Simulation summary

Compound, Theory, Remark, Point-defect segregation energy from bulk Al3Sc (negative if exothermic) [eV]
diffusion of the pair of substitutional P and a vacancy on Al sites along the Σ5 (210)[001] symmetric tilt grain boundary in L12 Al3Sc, DFT (r2SCAN), not checked against measurements, -1.68